isolated slab with 3 metal-atom layers built from bulk Fm-3m HfO2 in the (111) orientation, bare, held to its symmetry / HSE06 on r²SCAN+rVV10 geometries (remark: not checked against measurements; keeps its phase only while its symmetry is held; the k-mesh can miss a band edge) / electron affinity (from the bulk band edge, mean of both faces): 2.45 eV